DFT results

crystal & case & functional & remark & maximum zone-center phonon frequency (no LO-TO splitting) [cm⁻¹] \\
\hline
CsCl-type AgMg & at 5 GPa & DFT-PBEsol & without LO-TO splitting & 233 \\